Relaxed structures from a DFT study of these cases:
- a Ga dangling bond (backed by three N) with added CH3 near the interface of Si3N4 on the polar faces of GaN
- a Ga dangling bond (backed by three N) near the interface of Si3N4 on the polar faces of GaN

They can include metastable forms and reference structures, such as a clean host or a free molecule. Learned potentials proposed many of the starting structures, and made any amorphous part.

A periodic cell (CGa75H23N146Si50, charge +1, net moment 1 μB), relaxed in r2SCAN:
295
Lattice="11.4786 0 0 -0.4415 11.4701 0 -0.2932 -0.2245 23.9293" pbc="T T T"
H 7.223 10.306 0.021
N 10.159 1.234 0.447
N 0.031 6.631 0.546
N 9.182 4.405 0.691
N 6.991 1.969 0.789
N 3.838 2.717 0.845
N 0.759 3.569 0.842
N 6.133 4.986 0.77
N 2.167 8.859 0.819
N 10.536 9.636 0.771
N 4.301 11.096 0.786
N 1.683 0.439 0.856
N 3.054 5.778 0.889
N 8.301 7.356 0.923
N 5.263 8.081 0.883
N 7.413 10.406 1.007
Ga 8.733 2.502 1.254
Ga 10.128 7.843 1.344
Ga 9.228 10.971 1.309
Ga 6.53 0.278 1.448
Ga 0.392 1.686 1.363
Ga 5.694 3.174 1.41
Ga 10.946 4.878 1.423
Ga 4.764 6.269 1.413
Ga 1.771 7.041 1.365
Ga 0.836 10.178 1.374
Ga 3.379 0.905 1.458
Ga 2.576 4.075 1.469
Ga 7.848 5.564 1.464
Ga 3.917 9.34 1.486
Ga 6.997 8.617 1.553
N 0.352 1.742 3.332
N 8.794 2.507 3.264
N 10.964 4.835 3.338
N 1.69 7.088 3.341
N 10.103 7.846 3.303
N 0.812 10.123 3.345
N 9.217 10.937 3.285
N 6.532 0.198 3.396
N 3.471 0.949 3.402
N 5.653 3.262 3.365
N 2.568 4.006 3.404
N 7.873 5.551 3.38
N 4.81 6.317 3.375
N 3.909 9.363 3.402
N 7 8.611 3.455
Ga 1.678 0.449 3.978
Ga 10.084 1.235 3.982
Ga 7.012 1.997 3.953
Ga 3.901 2.736 4.022
Ga 0.797 3.512 3.99
Ga 9.208 4.268 3.981
Ga 6.101 5.031 4.015
Ga 3.022 5.81 3.981
Ga -0.056 6.603 4.012
Ga 8.349 7.336 4.014
Ga 2.121 8.861 4.006
Ga 10.525 9.646 3.962
Ga 7.455 10.426 3.997
Ga 4.344 11.155 4.046
Ga 5.229 8.084 4.05
N 1.682 0.454 5.947
N 10.084 1.221 5.941
N 7.007 1.988 5.918
N 0.805 3.514 5.939
N 9.212 4.275 5.93
N 3.021 5.807 5.939
N 2.128 8.868 5.949
N 10.52 9.643 5.918
N 7.453 10.41 5.946
N 3.9 2.745 5.969
N 6.113 5.035 5.954
N -0.068 6.582 5.957
N 8.34 7.343 5.953
N 5.227 8.09 5.982
N 4.343 11.155 5.987
Ga 6.564 0.208 6.578
Ga 3.445 0.962 6.598
Ga 0.369 1.734 6.596
Ga 8.761 2.492 6.578
Ga 5.677 3.245 6.575
Ga 2.571 4.026 6.582
Ga 10.976 4.789 6.585
Ga 7.882 5.553 6.56
Ga 4.782 6.297 6.595
Ga 1.71 7.083 6.588
Ga 10.099 7.876 6.593
Ga 7.002 8.624 6.571
Ga 3.891 9.362 6.591
Ga 0.802 10.138 6.588
Ga 9.213 10.908 6.598
N 6.559 0.196 8.536
N 8.756 2.497 8.53
N 5.677 3.239 8.523
N 2.57 4.023 8.538
N 10.99 4.789 8.539
N 7.878 5.564 8.498
N 4.785 6.282 8.545
N 1.716 7.082 8.531
N 10.104 7.897 8.543
N 6.994 8.626 8.517
N 3.888 9.341 8.528
N 0.806 10.122 8.549
N 3.446 0.962 8.554
N 0.372 1.736 8.56
N 9.212 10.905 8.56
Ga 9.203 4.298 9.124
Ga -0.057 6.598 9.133
Ga 8.331 7.352 9.117
Ga 5.233 8.077 9.131
Ga 4.336 11.125 9.12
Ga 1.675 0.426 9.192
Ga 10.08 1.226 9.179
Ga 6.994 1.976 9.175
Ga 3.903 2.764 9.161
Ga 0.831 3.51 9.224
Ga 6.129 5.016 9.151
Ga 3.011 5.796 9.195
Ga 2.129 8.856 9.203
Ga 7.441 10.397 9.182
Ga 10.54 9.671 9.265
N 8.341 7.373 11.034
N 4.311 11.066 11.049
N 1.658 0.394 11.134
N 10.055 1.24 11.123
N 3.911 2.78 11.11
N 9.2 4.337 11.051
N 6.144 4.985 11.11
N -0.059 6.631 11.056
N 5.245 8.039 11.073
N 6.996 1.96 11.151
N 0.835 3.519 11.234
N 3.005 5.796 11.153
N 2.141 8.83 11.171
N 7.422 10.397 11.159
N 10.542 9.729 11.302
Ga 3.458 0.935 11.615
Ga 10.964 4.862 11.646
Ga 6.469 0.162 11.72
Ga 8.777 2.561 11.696
Ga 7.875 5.621 11.714
Ga 4.8 6.25 11.703
Ga 10.087 7.889 11.729
Ga 6.998 8.587 11.697
Ga 3.93 9.278 11.723
Ga 0.354 1.689 11.806
Ga 5.674 3.215 11.751
Ga 1.673 7.049 11.813
Ga 2.618 4.036 11.901
Ga 9.127 10.994 11.851
Ga 0.91 10.104 11.969
H 0.244 1.483 13.356
C 3.352 1.052 13.518
N 6.123 0.057 13.573
N 8.967 2.941 13.555
N 10.795 5.201 13.581
N 8.079 5.77 13.637
N 5.008 6.114 13.61
N 9.996 7.816 13.63
N 6.985 8.289 13.594
N 1.413 7.104 13.745
N 4.051 8.692 13.739
H 2.337 1.324 13.773
N 3.004 4.233 13.827
N 9.047 -0.014 13.936
H 3.934 1.896 13.868
N 5.645 3.163 13.914
H 3.587 0.102 13.965
H -0.014 4.535 13.995
N 1.514 9.791 13.983
H 6.619 3.442 14.089
Si 9.158 4.57 14.081
H 4.264 9.624 14.125
Si 8.4 7.417 14.153
Si 5.494 7.628 14.197
Si -0.219 6.834 14.267
Si 4.611 4.661 14.383
H 0.462 2.66 14.458
Si 2.375 8.334 14.489
H 9.341 10.95 14.484
Si 6.987 11.165 14.63
Si 5.712 1.37 14.656
Si 8.885 1.703 14.717
N 0.562 3.412 15.146
N 7.327 1.366 15.337
Si 2.167 3.94 15.296
Si 0.86 10.569 15.294
N 1.51 0.774 15.618
N 9.217 4.327 15.749
N 10.643 10.637 15.726
N 10.125 1.839 15.93
N 3.329 2.771 15.932
N 5.696 7.653 15.909
N 8.47 7.852 15.863
N 6.6 10.174 15.943
N 4.718 0.511 15.981
N -0.386 6.791 16.022
N 4.726 4.837 16.115
Si 10.628 3.465 16.181
N 2.814 8.04 16.176
Si -0.113 0.787 16.347
Si 3.039 1.168 16.325
H 9.049 5.114 16.362
N 1.958 5.277 16.41
Si 7.045 8.584 16.454
Si 9.802 7.578 16.91
Si 4.383 7.936 16.907
N 1.268 9.985 16.923
Si 4.569 3.365 17.03
Si 5.3 10.871 16.96
H 6.462 2.096 17.116
Si 3.45 5.412 17.221
Si 0.497 5.762 17.168
Si -0.374 10.178 17.341
N 4.25 9.585 17.536
N 11.088 4.207 17.623
Si 2.513 9.157 17.625
N 5.721 2.384 17.761
H 6.816 6.034 17.844
N 2.608 1.349 17.968
N 10.284 8.9 17.97
N -0.134 0.298 18.057
N 9.402 6.422 18.098
N 4.072 6.708 18.115
N 6.877 0.123 18.204
N 3.495 4.012 18.218
N 7.085 8.763 18.167
H 1.97 0.649 18.323
N 0.608 6.749 18.604
H 8.757 2.126 18.66
Si 7.931 5.979 18.804
Si 7.383 10.35 18.906
Si 2.675 2.734 18.968
N 9.653 2.195 19.137
Si 10.069 3.877 19.064
Si 5.933 1.268 19.188
N 8.361 4.414 19.345
Si 10.568 6.506 19.387
N 2.118 8.843 19.357
Si 10.361 0.673 19.46
N 8.982 10.659 19.539
Si 6.505 8.116 19.735
Si 10.11 9.283 19.676
Si 4.283 6.276 19.843
N 4.985 -0.067 19.966
N 1.298 3.022 19.982
Si 1.609 7.264 19.96
N 3.821 2.304 20.14
N 10.935 4.97 20.087
N 5.431 4.894 20.172
N 2.57 5.853 20.281
N 7.502 6.849 20.257
N 9.903 7.756 20.34
N 4.898 7.917 20.292
N 6.641 9.743 20.335
N 6.41 2.467 20.4
N 2.146 0.316 20.52
Si 7.126 4.031 20.452
Si 1.128 4.65 20.627
N -0.022 9.877 20.622
Si 1.724 10.059 20.6
Si 3.779 0.738 20.807
Si 4.905 3.366 20.779
Si 4.786 9.73 20.822
Si 1.131 1.588 21.073
H -0.381 10.689 21.14
N 10.992 0.926 21.161
Si 8.694 7.36 21.486
H 0.176 8.23 21.539
N 0.712 7.362 21.577
N 3.143 9.876 21.69
Si 7.266 10.089 21.932
N 8.364 0.281 22.157
N 7.366 4.305 22.186
N 0.781 4.827 22.336
N 8.207 8.738 22.332
N 4.517 3.643 22.43
N 9.55 6.018 22.372
N 5.534 10.145 22.419
H 7.563 0.818 22.514
N 4.082 0.941 22.482
Si 9.801 1.256 22.517
N 10.122 3.032 22.526
N 1.676 2.295 22.552
H 5.495 6.123 22.568
Si -0.162 6.235 22.659
Si 8.971 4.393 22.848
Si 5.791 4.727 22.954
Si 4.056 10.829 22.969
Si 3.431 2.405 23.055
Si 0.378 3.348 23.051
H 1.934 8.629 23.726
H 10.164 9.391 23.679
H 7.951 7.286 23.842
H 5.011 7.912 23.793

A periodic cell (CGa75H23N146Si50, charge +1, net moment 1 μB), relaxed in r2SCAN:
295
Lattice="11.4786 0 0 -0.4415 11.4701 0 -0.2932 -0.2245 23.9293" pbc="T T T"
H 7.222 10.305 0.02
N 10.157 1.234 0.445
N 0.029 6.632 0.545
N 9.181 4.406 0.689
N 6.99 1.97 0.788
N 3.837 2.718 0.843
N 0.758 3.57 0.84
N 6.131 4.987 0.769
N 2.166 8.86 0.818
N 10.535 9.637 0.77
N 4.299 11.096 0.784
N 1.682 0.44 0.852
N 3.053 5.779 0.885
N 8.3 7.357 0.922
N 5.262 8.082 0.883
N 7.411 10.407 1.006
Ga 8.732 2.503 1.252
Ga 10.127 7.844 1.343
Ga 9.226 10.972 1.308
Ga 6.529 0.279 1.446
Ga 0.391 1.686 1.361
Ga 5.693 3.175 1.408
Ga 10.945 4.879 1.421
Ga 4.761 6.269 1.411
Ga 1.771 7.041 1.363
Ga 0.835 10.179 1.373
Ga 3.376 0.905 1.456
Ga 2.576 4.077 1.467
Ga 7.847 5.565 1.462
Ga 3.915 9.34 1.484
Ga 6.996 8.617 1.552
N 0.351 1.743 3.33
N 8.793 2.508 3.262
N 10.962 4.835 3.336
N 1.688 7.089 3.34
N 10.102 7.847 3.302
N 0.811 10.123 3.344
N 9.216 10.938 3.283
N 6.531 0.199 3.395
N 3.47 0.949 3.4
N 5.652 3.263 3.364
N 2.567 4.006 3.402
N 7.872 5.552 3.378
N 4.809 6.318 3.374
N 3.907 9.363 3.401
N 6.999 8.612 3.454
Ga 1.676 0.45 3.977
Ga 10.083 1.236 3.98
Ga 7.011 1.998 3.951
Ga 3.899 2.736 4.02
Ga 0.796 3.513 3.988
Ga 9.206 4.269 3.979
Ga 6.1 5.032 4.013
Ga 3.021 5.81 3.979
Ga -0.058 6.604 4.011
Ga 8.348 7.337 4.012
Ga 5.228 8.085 4.049
Ga 2.119 8.862 4.005
Ga 10.523 9.647 3.96
Ga 7.453 10.427 3.996
Ga 4.343 11.156 4.045
N 1.681 0.455 5.946
N 10.083 1.221 5.939
N 7.006 1.989 5.917
N 0.803 3.514 5.938
N 9.211 4.276 5.929
N 3.019 5.807 5.938
N 2.127 8.868 5.948
N 10.519 9.644 5.917
N 7.452 10.411 5.945
N 3.899 2.745 5.967
N 6.112 5.036 5.952
N -0.069 6.583 5.955
N 8.339 7.343 5.952
N 5.226 8.091 5.981
N 4.342 11.155 5.986
Ga 6.563 0.209 6.577
Ga 3.444 0.963 6.596
Ga 0.368 1.735 6.594
Ga 8.759 2.493 6.576
Ga 5.676 3.246 6.573
Ga 2.569 4.027 6.58
Ga 10.975 4.79 6.584
Ga 7.881 5.553 6.558
Ga 4.78 6.298 6.594
Ga 1.708 7.084 6.586
Ga 10.098 7.876 6.592
Ga 7.001 8.624 6.569
Ga 3.89 9.363 6.59
Ga 0.8 10.139 6.587
Ga 9.211 10.909 6.596
N 6.557 0.197 8.535
N 8.755 2.498 8.529
N 5.676 3.24 8.522
N 2.568 4.024 8.537
N 10.988 4.79 8.537
N 7.877 5.565 8.497
N 4.784 6.283 8.543
N 1.714 7.083 8.53
N 10.102 7.898 8.542
N 6.992 8.627 8.515
N 3.886 9.342 8.527
N 0.804 10.123 8.547
N 3.444 0.963 8.553
N 0.371 1.737 8.558
N 9.21 10.906 8.559
Ga 9.202 4.299 9.122
Ga 6.128 5.017 9.149
Ga -0.058 6.599 9.131
Ga 8.33 7.353 9.115
Ga 5.231 8.078 9.13
Ga 4.334 11.126 9.119
Ga 1.673 0.427 9.19
Ga 10.078 1.227 9.177
Ga 6.992 1.977 9.173
Ga 3.902 2.764 9.159
Ga 0.83 3.511 9.222
Ga 3.009 5.797 9.193
Ga 2.128 8.857 9.201
Ga 7.439 10.398 9.18
Ga 10.539 9.672 9.264
N 9.198 4.338 11.05
N 8.34 7.374 11.033
N 4.309 11.067 11.048
N 1.656 0.395 11.132
N 10.054 1.241 11.121
N 6.994 1.961 11.149
N 3.909 2.78 11.109
N 6.142 4.986 11.109
N -0.061 6.632 11.054
N 5.244 8.04 11.071
N 0.834 3.519 11.232
N 3.004 5.796 11.152
N 2.139 8.83 11.169
N 7.42 10.398 11.157
N 10.54 9.73 11.301
Ga 3.456 0.936 11.614
Ga 10.963 4.863 11.644
Ga 6.468 0.163 11.718
Ga 8.775 2.562 11.694
Ga 5.673 3.216 11.748
Ga 7.874 5.622 11.712
Ga 4.798 6.251 11.701
Ga 10.086 7.89 11.726
Ga 6.997 8.588 11.695
Ga 3.928 9.279 11.721
Ga 0.352 1.69 11.804
Ga 1.671 7.05 11.811
Ga 9.125 10.995 11.849
Ga 2.616 4.036 11.899
Ga 0.908 10.104 11.967
H 0.242 1.486 13.355
C 3.35 1.054 13.517
N 6.122 0.059 13.571
N 8.965 2.942 13.553
N 10.793 5.202 13.579
N 8.076 5.771 13.635
N 5.006 6.116 13.608
N 9.995 7.817 13.628
N 6.983 8.29 13.592
N 1.412 7.104 13.743
N 4.05 8.693 13.738
H 2.336 1.329 13.772
N 3.003 4.233 13.827
N 9.046 -0.013 13.934
H 3.937 1.896 13.864
N 5.644 3.164 13.913
H 3.584 0.103 13.963
H -0.016 4.536 13.993
N 1.512 9.792 13.982
H 6.618 3.443 14.087
Si 9.156 4.571 14.079
H 4.262 9.625 14.124
Si 8.399 7.418 14.151
Si 5.492 7.63 14.196
Si -0.221 6.835 14.266
Si 4.61 4.662 14.382
H 0.461 2.663 14.456
Si 2.373 8.335 14.487
H 9.339 10.951 14.482
Si 6.986 11.165 14.628
Si 5.711 1.371 14.653
Si 8.883 1.704 14.715
N 0.56 3.414 15.144
N 7.326 1.366 15.335
Si 2.164 3.943 15.295
Si 0.858 10.569 15.292
N 1.508 0.775 15.616
N 9.215 4.328 15.747
N 10.642 10.638 15.725
N 10.124 1.84 15.928
N 3.326 2.773 15.931
N 5.694 7.654 15.907
N 8.468 7.853 15.861
N 6.598 10.175 15.941
N 4.716 0.513 15.979
N -0.388 6.792 16.02
N 4.725 4.838 16.113
Si 10.625 3.466 16.179
N 2.812 8.041 16.174
Si -0.115 0.788 16.345
Si 3.038 1.168 16.322
H 9.047 5.115 16.36
N 1.956 5.279 16.409
Si 7.043 8.585 16.452
Si 9.8 7.579 16.908
Si 4.381 7.938 16.906
N 1.267 9.985 16.921
Si 4.568 3.366 17.028
Si 5.298 10.872 16.958
H 6.461 2.097 17.114
Si 3.448 5.414 17.219
Si 0.494 5.764 17.167
Si -0.375 10.179 17.34
N 4.248 9.587 17.533
N 11.086 4.208 17.621
Si 2.511 9.158 17.623
N 5.72 2.385 17.759
H 6.815 6.036 17.843
N 2.607 1.35 17.966
N 10.283 8.901 17.968
N -0.136 0.3 18.055
N 9.4 6.423 18.097
N 4.071 6.71 18.113
N 6.876 0.124 18.202
N 3.493 4.013 18.215
N 7.083 8.764 18.165
H 1.968 0.65 18.32
N 0.605 6.75 18.602
H 8.756 2.127 18.657
Si 7.929 5.98 18.802
Si 7.381 10.351 18.905
Si 2.673 2.735 18.967
N 9.652 2.196 19.135
Si 10.068 3.878 19.063
Si 5.932 1.269 19.186
N 8.359 4.415 19.343
Si 10.566 6.507 19.385
N 2.116 8.844 19.355
Si 10.36 0.675 19.458
N 8.98 10.661 19.537
Si 6.504 8.117 19.733
Si 10.108 9.285 19.674
Si 4.281 6.277 19.841
N 4.983 -0.065 19.964
N 1.295 3.023 19.979
Si 1.607 7.265 19.958
N 3.818 2.305 20.139
N 10.933 4.972 20.085
N 5.429 4.895 20.169
N 2.568 5.854 20.279
N 7.5 6.85 20.255
N 9.901 7.758 20.338
N 4.896 7.918 20.29
N 6.639 9.745 20.333
N 6.408 2.469 20.398
N 2.144 0.317 20.518
Si 7.124 4.033 20.45
Si 1.126 4.651 20.626
N -0.023 9.879 20.619
Si 1.722 10.061 20.597
Si 3.778 0.739 20.805
Si 4.904 3.367 20.777
Si 4.785 9.731 20.82
Si 1.13 1.589 21.071
H -0.383 10.691 21.138
N 10.991 0.927 21.159
Si 8.693 7.361 21.485
H 0.175 8.231 21.537
N 0.71 7.363 21.575
N 3.141 9.878 21.688
Si 7.264 10.09 21.93
N 8.362 0.283 22.155
N 7.364 4.306 22.184
N 0.779 4.828 22.334
N 8.206 8.739 22.33
N 4.516 3.644 22.428
N 9.548 6.019 22.371
N 5.532 10.146 22.417
H 7.562 0.819 22.513
N 4.081 0.942 22.48
Si 9.8 1.257 22.515
N 1.675 2.297 22.55
N 10.121 3.033 22.524
H 5.494 6.123 22.566
Si -0.163 6.236 22.658
Si 8.97 4.394 22.846
Si 0.376 3.35 23.05
Si 5.79 4.728 22.953
Si 4.054 10.83 22.968
Si 3.43 2.407 23.054
H 1.932 8.63 23.725
H 10.164 9.392 23.678
H 7.95 7.286 23.841
H 5.009 7.912 23.792

A periodic cell (CGa75H23N146Si50, charge +1, net moment 1 μB), relaxed in HSE06:
295
Lattice="11.4786 0 0 -0.4415 11.4701 0 -0.2932 -0.2245 23.9293" pbc="T T T"
H 7.226 10.293 0.022
N 10.16 1.234 0.445
N 0.028 6.632 0.54
N 9.183 4.407 0.687
N 6.993 1.967 0.81
N 3.839 2.717 0.842
N 0.761 3.568 0.837
N 6.132 4.984 0.768
N 2.166 8.857 0.829
N 10.536 9.635 0.781
N 4.302 11.092 0.779
N 1.685 0.434 0.852
N 3.056 5.777 0.876
N 8.304 7.356 0.928
N 5.264 8.079 0.894
N 7.413 10.401 1.006
Ga 8.737 2.502 1.252
Ga 10.132 7.841 1.348
Ga 9.228 10.969 1.309
Ga 6.53 0.272 1.447
Ga 0.403 1.681 1.357
Ga 5.692 3.174 1.408
Ga 10.95 4.877 1.416
Ga 4.751 6.264 1.415
Ga 1.781 7.03 1.361
Ga 0.839 10.182 1.382
Ga 3.373 0.903 1.451
Ga 2.582 4.086 1.465
Ga 7.846 5.563 1.46
Ga 3.916 9.337 1.486
Ga 6.998 8.613 1.558
N 0.351 1.74 3.332
N 8.796 2.505 3.264
N 10.964 4.832 3.334
N 1.687 7.085 3.345
N 10.103 7.842 3.308
N 9.216 10.935 3.287
N 6.532 0.193 3.398
N 3.474 0.945 3.401
N 5.653 3.26 3.367
N 2.568 3.999 3.405
N 7.874 5.547 3.379
N 4.813 6.314 3.383
N 3.909 9.359 3.405
N 0.811 10.118 3.355
N 7.001 8.608 3.461
Ga 7.012 1.994 3.944
Ga 1.678 0.447 3.969
Ga 10.086 1.232 3.977
Ga 3.9 2.732 4.017
Ga 0.798 3.509 3.984
Ga 9.209 4.266 3.976
Ga 6.101 5.029 4.013
Ga 3.022 5.805 3.971
Ga -0.055 6.599 4.01
Ga 8.349 7.331 4.013
Ga 5.229 8.079 4.05
Ga 2.12 8.855 4.005
Ga 10.524 9.642 3.962
Ga 7.455 10.422 3.996
Ga 4.343 11.152 4.043
N 1.682 0.448 5.945
N 10.083 1.215 5.94
N 7.007 1.982 5.916
N 0.803 3.509 5.939
N 9.211 4.27 5.929
N 3.02 5.801 5.939
N 10.518 9.637 5.921
N 7.453 10.404 5.948
N 3.9 2.739 5.97
N 6.113 5.029 5.956
N -0.07 6.577 5.958
N 8.339 7.337 5.955
N 5.227 8.085 5.985
N 2.128 8.861 5.952
N 4.343 11.148 5.988
Ga 6.564 0.203 6.572
Ga 3.444 0.955 6.589
Ga 0.368 1.728 6.586
Ga 8.76 2.487 6.571
Ga 5.677 3.239 6.568
Ga 2.57 4.021 6.573
Ga 10.974 4.784 6.579
Ga 7.881 5.547 6.556
Ga 4.78 6.291 6.589
Ga 1.709 7.076 6.582
Ga 10.098 7.87 6.59
Ga 7.001 8.618 6.568
Ga 3.89 9.356 6.587
Ga 0.801 10.133 6.581
Ga 9.211 10.903 6.594
N 6.559 0.189 8.534
N 8.755 2.491 8.528
N 5.678 3.232 8.523
N 2.569 4.016 8.538
N 10.985 4.784 8.537
N 7.876 5.557 8.499
N 4.783 6.275 8.546
N 1.714 7.073 8.533
N 10.101 7.889 8.544
N 6.992 8.619 8.518
N 3.887 9.332 8.528
N 0.803 10.114 8.545
N 3.446 0.951 8.551
N 0.369 1.728 8.554
N 9.21 10.899 8.561
Ga 3.904 2.75 9.143
Ga 9.2 4.291 9.118
Ga 6.128 5.01 9.144
Ga -0.06 6.592 9.128
Ga 8.329 7.345 9.112
Ga 5.231 8.069 9.127
Ga 4.337 11.116 9.113
Ga 1.672 0.417 9.182
Ga 10.078 1.219 9.172
Ga 6.994 1.968 9.167
Ga 0.824 3.502 9.203
Ga 3.009 5.79 9.186
Ga 2.127 8.849 9.195
Ga 7.439 10.389 9.178
Ga 10.538 9.664 9.259
N 9.198 4.328 11.049
N 8.338 7.365 11.033
N 4.316 11.051 11.042
N 1.655 0.382 11.124
N 10.054 1.233 11.12
N 6.995 1.952 11.146
N 3.914 2.762 11.101
N 6.142 4.978 11.111
N -0.062 6.623 11.055
N 5.242 8.026 11.074
N 0.83 3.512 11.221
N 3.003 5.785 11.163
N 2.138 8.82 11.168
N 7.421 10.388 11.159
N 10.539 9.72 11.3
Ga 3.457 0.909 11.608
Ga 10.959 4.856 11.639
Ga 6.469 0.154 11.717
Ga 8.776 2.553 11.693
Ga 5.676 3.207 11.732
Ga 7.877 5.614 11.709
Ga 4.803 6.24 11.703
Ga 10.082 7.882 11.725
Ga 6.995 8.577 11.695
Ga 3.926 9.267 11.714
Ga 0.355 1.678 11.793
Ga 2.617 4.01 11.825
Ga 1.664 7.046 11.811
Ga 9.126 10.988 11.841
Ga 0.905 10.095 11.96
H 0.26 1.503 13.353
C 3.371 1.035 13.504
N 6.133 0.067 13.573
N 8.957 2.94 13.551
N 10.79 5.193 13.577
N 8.071 5.76 13.635
N 4.984 6.106 13.621
N 9.988 7.801 13.627
N 6.975 8.27 13.591
N 1.414 7.084 13.75
N 4.042 8.681 13.736
H 2.367 1.323 13.783
H 3.976 1.871 13.837
N 9.049 -0.008 13.942
N 5.65 3.162 13.926
N 3.026 4.232 13.858
H 3.603 0.093 13.969
H -0.025 4.529 13.995
N 1.505 9.78 13.981
H 6.632 3.423 14.073
Si 9.155 4.565 14.075
H 4.254 9.611 14.122
Si 8.392 7.405 14.154
Si 5.483 7.629 14.2
Si -0.228 6.826 14.266
Si 4.673 4.657 14.428
H 0.483 2.669 14.479
Si 2.368 8.33 14.492
H 9.342 10.962 14.491
Si 6.99 11.175 14.634
Si 5.714 1.365 14.661
Si 8.887 1.706 14.718
N 0.563 3.43 15.156
N 7.329 1.368 15.34
Si 0.865 10.574 15.289
Si 2.148 3.965 15.362
N 1.512 0.783 15.599
N 9.213 4.328 15.744
N 10.651 10.648 15.721
N 10.137 1.848 15.919
N 3.339 2.801 15.876
N 5.69 7.658 15.907
N 8.463 7.851 15.861
N 6.595 10.18 15.94
N 4.716 0.53 15.974
N -0.394 6.791 16.018
N 4.74 4.85 16.141
Si 10.62 3.475 16.184
N 2.812 8.044 16.179
Si -0.104 0.794 16.341
Si 3.04 1.19 16.298
H 9.041 5.114 16.355
N 1.959 5.302 16.433
Si 7.039 8.591 16.45
Si 9.797 7.584 16.909
Si 4.382 7.951 16.91
N 1.27 9.997 16.916
Si 4.563 3.371 17.035
Si 5.297 10.884 16.957
H 6.451 2.094 17.114
Si 3.458 5.426 17.244
Si 0.478 5.777 17.179
Si -0.371 10.188 17.337
N 4.243 9.598 17.523
N 11.082 4.224 17.62
Si 2.511 9.164 17.619
N 5.71 2.385 17.755
H 6.819 6.051 17.847
N 2.605 1.391 17.934
N -0.131 0.308 18.048
N 10.283 8.909 17.959
N 9.406 6.428 18.099
N 4.078 6.726 18.123
N 6.861 0.134 18.2
N 3.494 4.018 18.215
N 7.079 8.775 18.162
H 2 0.669 18.3
N 0.601 6.765 18.602
H 8.737 2.149 18.725
Si 7.934 5.992 18.807
Si 7.375 10.365 18.898
Si 2.682 2.742 18.971
N 9.666 2.213 19.127
Si 10.069 3.895 19.065
Si 5.91 1.283 19.187
N 8.363 4.428 19.349
N 2.119 8.85 19.347
Si 10.567 6.521 19.393
Si 10.367 0.686 19.454
N 8.98 10.675 19.52
Si 6.506 8.128 19.733
Si 10.105 9.298 19.663
Si 4.285 6.29 19.851
N 4.985 -0.064 19.962
N 1.31 3.037 19.982
Si 1.606 7.273 19.955
N 3.842 2.294 20.121
N 10.941 4.984 20.082
N 5.43 4.905 20.182
N 2.569 5.867 20.273
N 7.5 6.859 20.254
N 9.894 7.775 20.336
N 4.901 7.932 20.291
N 6.643 9.755 20.328
N 6.413 2.485 20.388
N 2.144 0.329 20.5
Si 7.12 4.053 20.453
Si 1.131 4.665 20.628
N -0.02 9.891 20.598
Si 1.724 10.072 20.583
Si 3.778 0.732 20.808
Si 4.909 3.368 20.778
Si 4.788 9.745 20.816
Si 1.136 1.602 21.067
H -0.377 10.702 21.118
N 10.997 0.935 21.155
Si 8.689 7.37 21.484
H 0.157 8.226 21.511
N 0.699 7.364 21.556
N 3.144 9.9 21.672
Si 7.266 10.097 21.927
N 8.372 0.283 22.156
N 7.365 4.313 22.184
N 0.776 4.833 22.33
N 8.197 8.742 22.328
N 4.518 3.639 22.425
N 9.546 6.025 22.365
N 5.533 10.156 22.407
H 7.571 0.824 22.497
N 4.077 0.945 22.479
Si 9.808 1.26 22.521
N 1.68 2.307 22.544
N 10.123 3.035 22.526
H 5.488 6.121 22.569
Si -0.168 6.236 22.652
Si 8.972 4.397 22.846
Si 0.379 3.354 23.048
Si 5.788 4.726 22.952
Si 4.056 10.836 22.964
Si 3.429 2.409 23.054
H 1.929 8.632 23.739
H 10.171 9.391 23.692
H 7.957 7.286 23.848
H 5.012 7.904 23.806
